Computed values

Within r2SCAN meta-GGA, a (001) slab of ZnHfN2 in I4_1/amd, no. 141 (outermost layer N, subsurface ZnHf) is found to have a Δz of surface N (positive away from the slab center) of 0.03 Å.
The (110) surface of GeF2 in Pnma (ending in Ge over F) was studied in r2SCAN+rVV10, where its Δz of surface Ge (positive away from the slab center) equals -0.47 Å.